Calculated properties

crystal; space group; theory; modulus of rigidity [GPa]; Young's modulus (Y) [GPa]
rhombohedral MoF₃; R-3c, rhombohedral; r2SCAN+U; 20; 48
orthorhombic Zn₂AsN₃; Imm2, orthorhombic; DFT (r2SCAN); 85; 219
BeMn2F6; C2/c; r2SCAN+U; 29; 78
monoclinic InOsO₄; P2₁/c, monoclinic; DFT (r2SCAN); 85; 225